Relaxed structures from a DFT study of these cases:
- a 2-atom Sn cluster on Rh(111)
- a single Sn adatom on Rh(111)
- a 3-atom Sn cluster on Rh(111)
- a 4-atom Sn cluster on Rh(111)
- a 5-atom Sn cluster on Rh(111)
- a 6-atom Sn cluster on Rh(111)

They can include metastable forms and reference structures, such as a clean host or a free molecule. Learned potentials proposed many of the starting structures, and made any amorphous part.

A slab (Rh64Sn5), relaxed in PBEsol with the first 32 atoms held:
69
Lattice="10.692 0 0 5.346 9.2596 0 0 0 25.047" pbc="T T F"
Rh 1.336 0.772 1.996
Rh 4.01 0.772 1.996
Rh 6.682 0.772 1.996
Rh 9.356 0.772 1.996
Rh 2.673 3.087 1.996
Rh 5.346 3.087 1.996
Rh 8.019 3.087 1.996
Rh 10.692 3.087 1.996
Rh 4.01 5.401 1.996
Rh 6.682 5.401 1.996
Rh 9.356 5.401 1.996
Rh 12.028 5.401 1.996
Rh 5.346 7.716 1.996
Rh 8.019 7.716 1.996
Rh 10.692 7.716 1.996
Rh 13.365 7.716 1.996
Rh 2.673 1.543 4.178
Rh 5.346 1.543 4.178
Rh 8.019 1.543 4.178
Rh 10.692 1.543 4.178
Rh 4.01 3.858 4.178
Rh 6.682 3.858 4.178
Rh 9.356 3.858 4.178
Rh 12.028 3.858 4.178
Rh 5.346 6.173 4.178
Rh 8.019 6.173 4.178
Rh 10.692 6.173 4.178
Rh 13.365 6.173 4.178
Rh 6.682 8.488 4.178
Rh 9.356 8.488 4.178
Rh 12.028 8.488 4.178
Rh 14.702 8.488 4.178
Rh 2.681 0.007 6.327
Rh 10.683 0.006 6.329
Rh 4.008 2.318 6.342
Rh 6.692 2.317 6.311
Rh 9.364 2.314 6.341
Rh 12.019 2.316 6.334
Rh 2.676 4.626 6.327
Rh 5.339 4.628 6.34
Rh 8.014 4.623 6.319
Rh 10.708 4.635 6.337
Rh 6.681 6.938 6.323
Rh 9.353 6.939 6.314
Rh 12.028 6.944 6.34
Rh 4.019 6.951 6.319
Rh 10.693 9.256 6.343
Rh 13.365 9.258 6.347
Rh 1.34 0.735 8.499
Rh 4.008 0.757 8.501
Rh 6.688 0.796 8.518
Rh 9.359 0.792 8.5
Rh 2.683 3.085 8.526
Rh 5.377 3.072 8.512
Rh 8.011 3.084 8.471
Rh 4.012 5.395 8.532
Rh 6.699 5.402 8.481
Rh 9.303 5.422 8.491
Rh 12.052 5.415 8.507
Rh 5.378 7.729 8.501
Rh 8.016 7.721 8.468
Rh 10.667 7.703 8.516
Rh 13.363 7.728 8.524
Rh 10.664 3.102 8.575
Sn 1.306 2.126 10.692
Sn 4.1 3.784 10.694
Sn 10.636 5.012 10.674
Sn 4.115 7.037 10.684
Sn 11.932 8.514 10.673

A slab (Rh64Sn5), relaxed in PBEsol with the first 32 atoms held:
69
Lattice="10.692 0 0 5.346 9.2596 0 0 0 25.047" pbc="T T F"
Rh 1.336 0.772 1.996
Rh 4.01 0.772 1.996
Rh 6.682 0.772 1.996
Rh 9.356 0.772 1.996
Rh 2.673 3.087 1.996
Rh 5.346 3.087 1.996
Rh 8.019 3.087 1.996
Rh 10.692 3.087 1.996
Rh 4.01 5.401 1.996
Rh 6.682 5.401 1.996
Rh 9.356 5.401 1.996
Rh 12.028 5.401 1.996
Rh 5.346 7.716 1.996
Rh 8.019 7.716 1.996
Rh 10.692 7.716 1.996
Rh 13.365 7.716 1.996
Rh 2.673 1.543 4.178
Rh 5.346 1.543 4.178
Rh 8.019 1.543 4.178
Rh 10.692 1.543 4.178
Rh 4.01 3.858 4.178
Rh 6.682 3.858 4.178
Rh 9.356 3.858 4.178
Rh 12.028 3.858 4.178
Rh 5.346 6.173 4.178
Rh 8.019 6.173 4.178
Rh 10.692 6.173 4.178
Rh 13.365 6.173 4.178
Rh 6.682 8.488 4.178
Rh 9.356 8.488 4.178
Rh 12.028 8.488 4.178
Rh 14.702 8.488 4.178
Rh 5.355 0.007 6.337
Rh 8.025 0.011 6.331
Rh 10.681 0.006 6.335
Rh 1.346 2.318 6.321
Rh 4.01 2.315 6.329
Rh 6.682 2.316 6.349
Rh 9.357 2.314 6.337
Rh 2.681 4.634 6.337
Rh 5.359 4.625 6.319
Rh 8.015 4.621 6.341
Rh 10.68 4.626 6.313
Rh 4.006 6.939 6.338
Rh 9.367 6.943 6.33
Rh 12.035 6.947 6.339
Rh 6.674 6.96 6.312
Rh 8.006 9.258 6.312
Rh 1.344 0.768 8.47
Rh 3.971 0.754 8.491
Rh 6.67 0.761 8.533
Rh 2.674 3.082 8.494
Rh 5.344 3.085 8.543
Rh 8.021 3.109 8.541
Rh 10.739 3.105 8.485
Rh 4.039 5.398 8.515
Rh 6.686 5.447 8.489
Rh 9.369 5.423 8.486
Rh 12.005 5.397 8.502
Rh 5.373 7.726 8.481
Rh 8.019 7.721 8.461
Rh 10.667 7.703 8.497
Rh 13.374 7.692 8.525
Rh 9.379 0.77 8.58
Sn 5.14 1.395 10.703
Sn 9.552 2.57 10.707
Sn 6.669 4.109 10.702
Sn 13.353 5.958 10.67
Sn 13.327 9.155 10.729

A slab (Rh64Sn5), relaxed in PBEsol with the first 32 atoms held:
69
Lattice="10.692 0 0 5.346 9.2596 0 0 0 25.047" pbc="T T F"
Rh 1.336 0.772 1.996
Rh 4.01 0.772 1.996
Rh 6.682 0.772 1.996
Rh 9.356 0.772 1.996
Rh 2.673 3.087 1.996
Rh 5.346 3.087 1.996
Rh 8.019 3.087 1.996
Rh 10.692 3.087 1.996
Rh 4.01 5.401 1.996
Rh 6.682 5.401 1.996
Rh 9.356 5.401 1.996
Rh 12.028 5.401 1.996
Rh 5.346 7.716 1.996
Rh 8.019 7.716 1.996
Rh 10.692 7.716 1.996
Rh 13.365 7.716 1.996
Rh 2.673 1.543 4.178
Rh 5.346 1.543 4.178
Rh 8.019 1.543 4.178
Rh 10.692 1.543 4.178
Rh 4.01 3.858 4.178
Rh 6.682 3.858 4.178
Rh 9.356 3.858 4.178
Rh 12.028 3.858 4.178
Rh 5.346 6.173 4.178
Rh 8.019 6.173 4.178
Rh 10.692 6.173 4.178
Rh 13.365 6.173 4.178
Rh 6.682 8.488 4.178
Rh 9.356 8.488 4.178
Rh 12.028 8.488 4.178
Rh 14.702 8.488 4.178
Rh 2.677 0.008 6.326
Rh 8.026 0.009 6.319
Rh 10.69 -0.001 6.325
Rh 4.004 2.324 6.337
Rh 6.694 2.316 6.319
Rh 9.364 2.32 6.329
Rh 12.023 2.321 6.34
Rh 5.341 4.625 6.333
Rh 8.017 4.628 6.325
Rh 10.694 4.622 6.34
Rh 6.677 6.941 6.324
Rh 9.365 6.944 6.326
Rh 12.034 6.935 6.337
Rh 14.695 6.943 6.333
Rh 10.686 9.256 6.332
Rh 2.673 4.63 6.356
Rh 1.336 0.712 8.496
Rh 4.024 0.748 8.488
Rh 6.69 0.776 8.461
Rh 9.349 0.776 8.471
Rh 2.688 3.077 8.532
Rh 5.397 3.06 8.493
Rh 8.02 3.079 8.472
Rh 6.684 5.415 8.477
Rh 9.304 5.431 8.496
Rh 12.028 5.419 8.532
Rh 5.358 7.711 8.477
Rh 8.015 7.714 8.462
Rh 10.679 7.74 8.488
Rh 13.368 7.774 8.493
Rh 10.673 3.075 8.574
Rh 4.028 5.413 8.568
Sn 1.368 2.049 10.671
Sn 4.224 3.699 10.674
Sn 10.475 4.786 10.671
Sn 13.331 6.438 10.674
Sn 12.688 4.24 12.694

A slab (Rh64Sn5, net moment 3 μB), relaxed in r2SCAN+rVV10 with the first 32 atoms held:
69
Lattice="10.7147 0 0 5.3573 9.2792 0 0 0 25.1" pbc="T T F"
Rh 1.339 0.774 2
Rh 4.019 0.774 2
Rh 6.696 0.774 2
Rh 9.376 0.774 2
Rh 2.679 3.093 2
Rh 5.357 3.093 2
Rh 8.036 3.093 2
Rh 10.715 3.093 2
Rh 4.019 5.412 2
Rh 6.696 5.412 2
Rh 9.376 5.412 2
Rh 12.054 5.412 2
Rh 5.357 7.732 2
Rh 8.036 7.732 2
Rh 10.715 7.732 2
Rh 13.393 7.732 2
Rh 2.679 1.546 4.187
Rh 5.357 1.546 4.187
Rh 8.036 1.546 4.187
Rh 10.715 1.546 4.187
Rh 4.019 3.866 4.187
Rh 6.696 3.866 4.187
Rh 9.376 3.866 4.187
Rh 12.054 3.866 4.187
Rh 5.357 6.186 4.187
Rh 8.036 6.186 4.187
Rh 10.715 6.186 4.187
Rh 13.393 6.186 4.187
Rh 6.696 8.506 4.187
Rh 9.376 8.506 4.187
Rh 12.054 8.506 4.187
Rh 14.733 8.506 4.187
Rh 2.689 0.006 6.342
Rh 10.703 0.006 6.337
Rh 6.707 2.323 6.318
Rh 12.045 2.321 6.349
Rh 2.679 4.636 6.343
Rh 8.029 4.63 6.332
Rh 4.026 6.964 6.336
Rh 6.696 6.95 6.336
Rh 9.373 6.954 6.328
Rh 4.014 2.324 6.357
Rh 9.383 2.318 6.359
Rh 5.347 4.638 6.358
Rh 10.732 4.644 6.35
Rh 12.054 6.956 6.356
Rh 10.715 9.274 6.358
Rh 13.392 9.275 6.366
Rh 1.34 0.734 8.517
Rh 4.017 0.757 8.522
Rh 6.702 0.802 8.533
Rh 9.378 0.79 8.521
Rh 5.387 3.078 8.529
Rh 8.024 3.088 8.497
Rh 6.711 5.413 8.506
Rh 9.318 5.433 8.507
Rh 12.068 5.421 8.534
Rh 5.388 7.745 8.517
Rh 8.033 7.737 8.494
Rh 10.693 7.717 8.55
Rh 2.687 3.09 8.566
Rh 10.688 3.103 8.609
Rh 4.013 5.407 8.574
Rh 13.386 7.739 8.569
Sn 1.305 2.107 10.714
Sn 4.137 3.776 10.715
Sn 10.619 4.987 10.688
Sn 4.15 7.067 10.707
Sn 11.953 8.588 10.692

A slab (Rh64Sn5), relaxed in RPBE with the first 32 atoms held:
69
Lattice="10.9002 0 0 5.4501 9.4399 0 0 0 25.5347" pbc="T T F"
Rh 1.362 0.787 2.035
Rh 4.088 0.787 2.035
Rh 6.812 0.787 2.035
Rh 9.538 0.787 2.035
Rh 2.725 3.147 2.035
Rh 5.45 3.147 2.035
Rh 8.175 3.147 2.035
Rh 10.9 3.147 2.035
Rh 4.088 5.506 2.035
Rh 6.812 5.506 2.035
Rh 9.538 5.506 2.035
Rh 12.262 5.506 2.035
Rh 5.45 7.866 2.035
Rh 8.175 7.866 2.035
Rh 10.9 7.866 2.035
Rh 13.625 7.866 2.035
Rh 2.725 1.573 4.259
Rh 5.45 1.573 4.259
Rh 8.175 1.573 4.259
Rh 10.9 1.573 4.259
Rh 4.088 3.933 4.259
Rh 6.812 3.933 4.259
Rh 9.538 3.933 4.259
Rh 12.262 3.933 4.259
Rh 5.45 6.293 4.259
Rh 8.175 6.293 4.259
Rh 10.9 6.293 4.259
Rh 13.625 6.293 4.259
Rh 6.812 8.653 4.259
Rh 9.538 8.653 4.259
Rh 12.262 8.653 4.259
Rh 14.988 8.653 4.259
Rh 2.735 0.007 6.443
Rh 10.888 0.007 6.441
Rh 6.823 2.362 6.423
Rh 8.169 4.711 6.434
Rh 4.094 7.085 6.441
Rh 6.81 7.071 6.437
Rh 9.536 7.075 6.43
Rh 4.082 2.366 6.463
Rh 9.548 2.359 6.462
Rh 12.255 2.362 6.454
Rh 2.725 4.716 6.452
Rh 5.437 4.719 6.463
Rh 10.919 4.726 6.457
Rh 12.264 7.076 6.464
Rh 10.902 9.434 6.462
Rh 13.624 9.434 6.471
Rh 8.162 3.141 8.63
Rh 6.83 5.508 8.639
Rh 9.48 5.527 8.644
Rh 8.171 7.872 8.627
Rh 1.364 0.749 8.657
Rh 4.084 0.769 8.657
Rh 6.816 0.811 8.676
Rh 9.541 0.806 8.657
Rh 2.734 3.144 8.719
Rh 5.478 3.131 8.669
Rh 4.084 5.502 8.722
Rh 12.276 5.516 8.683
Rh 5.483 7.88 8.652
Rh 10.879 7.851 8.688
Rh 13.621 7.875 8.723
Rh 10.872 3.158 8.754
Sn 1.314 2.13 10.9
Sn 4.215 3.846 10.901
Sn 10.783 5.077 10.874
Sn 4.253 7.201 10.891
Sn 12.148 8.729 10.879

A slab (Rh64Sn5, net moment 2.1 μB), relaxed in r2SCAN+rVV10 with the first 32 atoms held:
69
Lattice="10.7147 0 0 5.3573 9.2792 0 0 0 25.1" pbc="T T F"
Rh 1.339 0.774 2
Rh 4.019 0.774 2
Rh 6.696 0.774 2
Rh 9.376 0.774 2
Rh 2.679 3.093 2
Rh 5.357 3.093 2
Rh 8.036 3.093 2
Rh 10.715 3.093 2
Rh 4.019 5.412 2
Rh 6.696 5.412 2
Rh 9.376 5.412 2
Rh 12.054 5.412 2
Rh 5.357 7.732 2
Rh 8.036 7.732 2
Rh 10.715 7.732 2
Rh 13.393 7.732 2
Rh 2.679 1.546 4.187
Rh 5.357 1.546 4.187
Rh 8.036 1.546 4.187
Rh 10.715 1.546 4.187
Rh 4.019 3.866 4.187
Rh 6.696 3.866 4.187
Rh 9.376 3.866 4.187
Rh 12.054 3.866 4.187
Rh 5.357 6.186 4.187
Rh 8.036 6.186 4.187
Rh 10.715 6.186 4.187
Rh 13.393 6.186 4.187
Rh 6.696 8.506 4.187
Rh 9.376 8.506 4.187
Rh 12.054 8.506 4.187
Rh 14.733 8.506 4.187
Rh 2.683 0.008 6.342
Rh 8.043 0.011 6.335
Rh 4.011 2.329 6.348
Rh 6.709 2.32 6.335
Rh 9.382 2.324 6.345
Rh 5.352 4.635 6.347
Rh 8.033 4.637 6.338
Rh 12.059 6.949 6.348
Rh 6.69 6.955 6.341
Rh 9.384 6.959 6.342
Rh 14.726 6.957 6.346
Rh 10.707 9.275 6.349
Rh 16.069 9.277 6.338
Rh 12.048 2.326 6.355
Rh 2.677 4.639 6.372
Rh 10.717 4.631 6.355
Rh 1.337 0.713 8.519
Rh 4.032 0.75 8.51
Rh 6.703 0.777 8.488
Rh 9.369 0.777 8.496
Rh 5.407 3.065 8.516
Rh 8.037 3.085 8.496
Rh 6.696 5.424 8.502
Rh 9.322 5.441 8.519
Rh 5.367 7.726 8.501
Rh 8.031 7.73 8.491
Rh 10.702 7.755 8.51
Rh 13.394 7.789 8.516
Rh 2.693 3.082 8.559
Rh 10.697 3.083 8.605
Rh 4.032 5.421 8.597
Rh 12.051 5.43 8.559
Sn 1.367 2.05 10.694
Sn 4.234 3.706 10.696
Sn 10.494 4.796 10.694
Sn 13.361 6.453 10.696
Sn 12.713 4.247 12.725

A slab (Rh64Sn5), relaxed in RPBE with the first 32 atoms held:
69
Lattice="10.9002 0 0 5.4501 9.4399 0 0 0 25.5347" pbc="T T F"
Rh 1.362 0.787 2.035
Rh 4.088 0.787 2.035
Rh 6.812 0.787 2.035
Rh 9.538 0.787 2.035
Rh 2.725 3.147 2.035
Rh 5.45 3.147 2.035
Rh 8.175 3.147 2.035
Rh 10.9 3.147 2.035
Rh 4.088 5.506 2.035
Rh 6.812 5.506 2.035
Rh 9.538 5.506 2.035
Rh 12.262 5.506 2.035
Rh 5.45 7.866 2.035
Rh 8.175 7.866 2.035
Rh 10.9 7.866 2.035
Rh 13.625 7.866 2.035
Rh 2.725 1.573 4.259
Rh 5.45 1.573 4.259
Rh 8.175 1.573 4.259
Rh 10.9 1.573 4.259
Rh 4.088 3.933 4.259
Rh 6.812 3.933 4.259
Rh 9.538 3.933 4.259
Rh 12.262 3.933 4.259
Rh 5.45 6.293 4.259
Rh 8.175 6.293 4.259
Rh 10.9 6.293 4.259
Rh 13.625 6.293 4.259
Rh 6.812 8.653 4.259
Rh 9.538 8.653 4.259
Rh 12.262 8.653 4.259
Rh 14.988 8.653 4.259
Rh 2.727 0.009 6.444
Rh 8.182 0.008 6.438
Rh 10.898 0 6.443
Rh 6.823 2.362 6.438
Rh 9.547 2.365 6.447
Rh 8.174 4.718 6.442
Rh 6.806 7.076 6.44
Rh 9.547 7.077 6.444
Rh 10.894 9.436 6.447
Rh 4.079 2.371 6.456
Rh 12.257 2.368 6.462
Rh 2.724 4.719 6.481
Rh 5.443 4.715 6.452
Rh 10.904 4.711 6.462
Rh 12.268 7.067 6.456
Rh 14.98 7.076 6.452
Rh 4.102 0.761 8.644
Rh 6.819 0.79 8.618
Rh 9.531 0.79 8.629
Rh 8.175 3.138 8.629
Rh 6.814 5.521 8.634
Rh 5.463 7.861 8.634
Rh 8.171 7.864 8.621
Rh 10.885 7.892 8.644
Rh 1.361 0.727 8.663
Rh 2.741 3.135 8.709
Rh 5.5 3.12 8.66
Rh 4.104 5.516 8.747
Rh 9.486 5.535 8.663
Rh 12.261 5.526 8.709
Rh 13.627 7.923 8.66
Rh 10.881 3.135 8.754
Sn 1.391 2.082 10.884
Sn 4.312 3.768 10.887
Sn 10.672 4.882 10.884
Sn 13.593 6.57 10.887
Sn 12.933 4.32 12.961

A slab (Rh64Sn6), relaxed in PBEsol with the first 32 atoms held:
70
Lattice="10.692 0 0 5.346 9.2596 0 0 0 25.047" pbc="T T F"
Rh 1.336 0.772 1.996
Rh 4.01 0.772 1.996
Rh 6.682 0.772 1.996
Rh 9.356 0.772 1.996
Rh 2.673 3.087 1.996
Rh 5.346 3.087 1.996
Rh 8.019 3.087 1.996
Rh 10.692 3.087 1.996
Rh 4.01 5.401 1.996
Rh 6.682 5.401 1.996
Rh 9.356 5.401 1.996
Rh 12.028 5.401 1.996
Rh 5.346 7.716 1.996
Rh 8.019 7.716 1.996
Rh 10.692 7.716 1.996
Rh 13.365 7.716 1.996
Rh 2.673 1.543 4.178
Rh 5.346 1.543 4.178
Rh 8.019 1.543 4.178
Rh 10.692 1.543 4.178
Rh 4.01 3.858 4.178
Rh 6.682 3.858 4.178
Rh 9.356 3.858 4.178
Rh 12.028 3.858 4.178
Rh 5.346 6.173 4.178
Rh 8.019 6.173 4.178
Rh 10.692 6.173 4.178
Rh 13.365 6.173 4.178
Rh 6.682 8.488 4.178
Rh 9.356 8.488 4.178
Rh 12.028 8.488 4.178
Rh 14.702 8.488 4.178
Rh 2.66 0.001 6.315
Rh 5.361 0.009 6.32
Rh 1.344 2.316 6.336
Rh 4.004 2.314 6.333
Rh 6.679 2.316 6.346
Rh 9.37 2.323 6.309
Rh 5.344 4.631 6.333
Rh 8.016 4.63 6.342
Rh 10.697 4.635 6.336
Rh 4.01 6.942 6.333
Rh 6.69 6.949 6.321
Rh 9.35 6.933 6.314
Rh 12.025 6.94 6.333
Rh 5.345 9.257 6.343
Rh 13.364 9.256 6.346
Rh 2.686 4.637 6.35
Rh 3.999 0.728 8.467
Rh 1.335 0.785 8.489
Rh 6.679 0.77 8.52
Rh 9.361 0.808 8.507
Rh 5.354 3.085 8.532
Rh 8.054 3.073 8.507
Rh 10.688 3.085 8.473
Rh 4.029 5.412 8.51
Rh 6.683 5.393 8.535
Rh 9.366 5.393 8.489
Rh 5.339 7.721 8.535
Rh 8.033 7.724 8.493
Rh 10.649 7.729 8.466
Rh 13.368 7.725 8.532
Rh 2.657 3.065 8.582
Rh 12.002 5.399 8.582
Sn 4.142 1.947 10.713
Sn 6.806 3.778 10.696
Sn 2.794 4.702 10.716
Sn 6.813 7.019 10.69
Sn 11.777 7.25 10.713
Sn 14.696 8.635 10.696

A slab (Rh64Sn6), relaxed in PBEsol with the first 32 atoms held:
70
Lattice="10.692 0 0 5.346 9.2596 0 0 0 25.047" pbc="T T F"
Rh 1.336 0.772 1.996
Rh 4.01 0.772 1.996
Rh 6.682 0.772 1.996
Rh 9.356 0.772 1.996
Rh 2.673 3.087 1.996
Rh 5.346 3.087 1.996
Rh 8.019 3.087 1.996
Rh 10.692 3.087 1.996
Rh 4.01 5.401 1.996
Rh 6.682 5.401 1.996
Rh 9.356 5.401 1.996
Rh 12.028 5.401 1.996
Rh 5.346 7.716 1.996
Rh 8.019 7.716 1.996
Rh 10.692 7.716 1.996
Rh 13.365 7.716 1.996
Rh 2.673 1.543 4.178
Rh 5.346 1.543 4.178
Rh 8.019 1.543 4.178
Rh 10.692 1.543 4.178
Rh 4.01 3.858 4.178
Rh 6.682 3.858 4.178
Rh 9.356 3.858 4.178
Rh 12.028 3.858 4.178
Rh 5.346 6.173 4.178
Rh 8.019 6.173 4.178
Rh 10.692 6.173 4.178
Rh 13.365 6.173 4.178
Rh 6.682 8.488 4.178
Rh 9.356 8.488 4.178
Rh 12.028 8.488 4.178
Rh 14.702 8.488 4.178
Rh 5.341 0.007 6.327
Rh 8.025 0.007 6.327
Rh 1.337 2.31 6.288
Rh 4.005 2.316 6.33
Rh 6.683 2.319 6.341
Rh 9.361 2.316 6.33
Rh 10.694 4.633 6.34
Rh 13.364 4.633 6.34
Rh 9.367 6.946 6.325
Rh 12.029 6.928 6.33
Rh 14.692 6.946 6.325
Rh 6.683 6.951 6.326
Rh 5.346 9.256 6.34
Rh 8.02 9.256 6.339
Rh 5.352 4.63 6.352
Rh 8.015 4.629 6.352
Rh 1.338 0.789 8.5
Rh 4.029 0.773 8.495
Rh 6.684 0.765 8.481
Rh 9.339 0.773 8.496
Rh 2.648 3.052 8.463
Rh 10.72 3.052 8.463
Rh 4.005 5.396 8.541
Rh 6.684 5.42 8.508
Rh 9.364 5.396 8.541
Rh 12.03 5.401 8.523
Rh 5.352 7.718 8.533
Rh 8.016 7.718 8.534
Rh 10.724 7.74 8.501
Rh 13.336 7.74 8.5
Rh 5.339 3.069 8.568
Rh 8.028 3.069 8.568
Sn 3.611 3.796 10.717
Sn 9.753 3.794 10.717
Sn 6.682 3.999 10.712
Sn 9.501 7.022 10.689
Sn 14.56 7.022 10.688
Sn 6.684 8.629 10.697

A slab (Rh64Sn6), relaxed in PBEsol with the first 32 atoms held:
70
Lattice="10.692 0 0 5.346 9.2596 0 0 0 25.047" pbc="T T F"
Rh 1.336 0.772 1.996
Rh 4.01 0.772 1.996
Rh 6.682 0.772 1.996
Rh 9.356 0.772 1.996
Rh 2.673 3.087 1.996
Rh 5.346 3.087 1.996
Rh 8.019 3.087 1.996
Rh 10.692 3.087 1.996
Rh 4.01 5.401 1.996
Rh 6.682 5.401 1.996
Rh 9.356 5.401 1.996
Rh 12.028 5.401 1.996
Rh 5.346 7.716 1.996
Rh 8.019 7.716 1.996
Rh 10.692 7.716 1.996
Rh 13.365 7.716 1.996
Rh 2.673 1.543 4.178
Rh 5.346 1.543 4.178
Rh 8.019 1.543 4.178
Rh 10.692 1.543 4.178
Rh 4.01 3.858 4.178
Rh 6.682 3.858 4.178
Rh 9.356 3.858 4.178
Rh 12.028 3.858 4.178
Rh 5.346 6.173 4.178
Rh 8.019 6.173 4.178
Rh 10.692 6.173 4.178
Rh 13.365 6.173 4.178
Rh 6.682 8.488 4.178
Rh 9.356 8.488 4.178
Rh 12.028 8.488 4.178
Rh 14.702 8.488 4.178
Rh 2.673 0.005 6.32
Rh 5.344 0.009 6.324
Rh 8.025 0.006 6.328
Rh 1.33 2.304 6.336
Rh 4.005 2.321 6.338
Rh 6.685 2.324 6.336
Rh 9.363 2.301 6.322
Rh 2.678 4.627 6.338
Rh 8.008 4.631 6.336
Rh 10.695 4.635 6.326
Rh 4.018 6.946 6.341
Rh 6.675 6.948 6.338
Rh 9.352 6.937 6.324
Rh 12.033 6.937 6.325
Rh 5.346 9.256 6.335
Rh 5.346 4.631 6.359
Rh 1.342 0.733 8.509
Rh 4.031 0.76 8.475
Rh 6.671 0.764 8.476
Rh 9.352 0.772 8.487
Rh 2.645 3.07 8.528
Rh 8.056 3.058 8.487
Rh 10.66 3.109 8.494
Rh 3.99 5.399 8.539
Rh 6.696 5.402 8.536
Rh 9.378 5.406 8.488
Rh 12 5.414 8.483
Rh 8.077 7.743 8.487
Rh 10.693 7.722 8.462
Rh 13.311 7.748 8.492
Rh 5.354 3.065 8.583
Rh 5.341 7.73 8.564
Sn 11.764 2.18 10.664
Sn 3.853 3.803 10.704
Sn 6.995 3.795 10.689
Sn 6.924 7.114 10.672
Sn 14.455 7.087 10.678
Sn 5.393 5.478 12.711

A slab (Rh64Sn6), relaxed in PBEsol with the first 32 atoms held:
70
Lattice="10.692 0 0 5.346 9.2596 0 0 0 25.047" pbc="T T F"
Rh 1.336 0.772 1.996
Rh 4.01 0.772 1.996
Rh 6.682 0.772 1.996
Rh 9.356 0.772 1.996
Rh 2.673 3.087 1.996
Rh 5.346 3.087 1.996
Rh 8.019 3.087 1.996
Rh 10.692 3.087 1.996
Rh 4.01 5.401 1.996
Rh 6.682 5.401 1.996
Rh 9.356 5.401 1.996
Rh 12.028 5.401 1.996
Rh 5.346 7.716 1.996
Rh 8.019 7.716 1.996
Rh 10.692 7.716 1.996
Rh 13.365 7.716 1.996
Rh 2.673 1.543 4.178
Rh 5.346 1.543 4.178
Rh 8.019 1.543 4.178
Rh 10.692 1.543 4.178
Rh 4.01 3.858 4.178
Rh 6.682 3.858 4.178
Rh 9.356 3.858 4.178
Rh 12.028 3.858 4.178
Rh 5.346 6.173 4.178
Rh 8.019 6.173 4.178
Rh 10.692 6.173 4.178
Rh 13.365 6.173 4.178
Rh 6.682 8.488 4.178
Rh 9.356 8.488 4.178
Rh 12.028 8.488 4.178
Rh 14.702 8.488 4.178
Rh 0 0.001 6.342
Rh 2.677 0 6.313
Rh 5.346 0.008 6.326
Rh 8.015 0 6.313
Rh 4.004 2.323 6.337
Rh 6.688 2.323 6.337
Rh 9.366 2.3 6.335
Rh 12.018 2.3 6.335
Rh 2.682 4.627 6.34
Rh 8.01 4.627 6.34
Rh 10.692 4.638 6.321
Rh 4.017 6.95 6.338
Rh 6.675 6.95 6.338
Rh 9.352 6.937 6.324
Rh 12.032 6.937 6.325
Rh 5.346 4.632 6.359
Rh 1.355 0.76 8.511
Rh 4.024 0.764 8.474
Rh 6.668 0.764 8.474
Rh 9.337 0.76 8.511
Rh 2.639 3.066 8.507
Rh 8.053 3.066 8.507
Rh 10.691 3.103 8.502
Rh 3.992 5.403 8.541
Rh 6.7 5.403 8.541
Rh 9.383 5.403 8.484
Rh 12.001 5.403 8.484
Rh 8.075 7.744 8.486
Rh 10.692 7.721 8.465
Rh 13.308 7.744 8.487
Rh 5.346 3.07 8.575
Rh 5.346 7.722 8.563
Sn 10.694 1.544 10.64
Sn 3.767 3.78 10.688
Sn 6.924 3.779 10.688
Sn 6.93 7.112 10.677
Sn 14.455 7.114 10.678
Sn 5.345 5.463 12.69

A slab (Rh64Sn6, net moment 3.7 μB), relaxed in r2SCAN+rVV10 with the first 32 atoms held:
70
Lattice="10.7147 0 0 5.3573 9.2792 0 0 0 25.1" pbc="T T F"
Rh 1.339 0.774 2
Rh 4.019 0.774 2
Rh 6.696 0.774 2
Rh 9.376 0.774 2
Rh 2.679 3.093 2
Rh 5.357 3.093 2
Rh 8.036 3.093 2
Rh 10.715 3.093 2
Rh 4.019 5.412 2
Rh 6.696 5.412 2
Rh 9.376 5.412 2
Rh 12.054 5.412 2
Rh 5.357 7.732 2
Rh 8.036 7.732 2
Rh 10.715 7.732 2
Rh 13.393 7.732 2
Rh 2.679 1.546 4.187
Rh 5.357 1.546 4.187
Rh 8.036 1.546 4.187
Rh 10.715 1.546 4.187
Rh 4.019 3.866 4.187
Rh 6.696 3.866 4.187
Rh 9.376 3.866 4.187
Rh 12.054 3.866 4.187
Rh 5.357 6.186 4.187
Rh 8.036 6.186 4.187
Rh 10.715 6.186 4.187
Rh 13.393 6.186 4.187
Rh 6.696 8.506 4.187
Rh 9.376 8.506 4.187
Rh 12.054 8.506 4.187
Rh 14.733 8.506 4.187
Rh 2.663 0.002 6.324
Rh 5.373 0.009 6.329
Rh 4.012 2.319 6.348
Rh 9.39 2.328 6.32
Rh 5.353 4.641 6.348
Rh 9.369 6.945 6.324
Rh 4.017 6.955 6.348
Rh 6.703 6.963 6.337
Rh 12.05 6.954 6.348
Rh 1.345 2.32 6.35
Rh 6.692 2.322 6.359
Rh 2.693 4.648 6.363
Rh 8.03 4.64 6.36
Rh 10.718 4.644 6.35
Rh 5.355 9.274 6.36
Rh 13.393 9.274 6.359
Rh 4.007 0.727 8.488
Rh 1.337 0.785 8.508
Rh 6.692 0.77 8.529
Rh 9.379 0.81 8.528
Rh 8.069 3.078 8.528
Rh 10.71 3.09 8.495
Rh 4.03 5.42 8.533
Rh 9.384 5.404 8.508
Rh 8.048 7.74 8.514
Rh 10.669 7.746 8.488
Rh 2.663 3.068 8.611
Rh 5.365 3.088 8.569
Rh 6.691 5.402 8.572
Rh 12.025 5.411 8.611
Rh 5.346 7.733 8.572
Rh 13.393 7.741 8.568
Sn 4.134 1.945 10.735
Sn 6.839 3.772 10.72
Sn 2.786 4.702 10.736
Sn 6.839 7.041 10.712
Sn 11.788 7.25 10.736
Sn 14.723 8.676 10.72
